First-principles data

At the r²SCAN level, Sc2PtGe in #11 shows a ratio of the two largest principal plasma energies (smaller/larger) of 0.38, a solar absorptance of a flat surface of 45 %, a T_vis (daylight, 10 nm thick film) of 26 %, a localized surface plasmon resonance quality factor −ε_1/ε_2 at 633 nm of 0.00, a spectral reflectance at 633 nm of 53 % and an absolute reflectance anisotropy between polarizations at 633 nm of 8 points.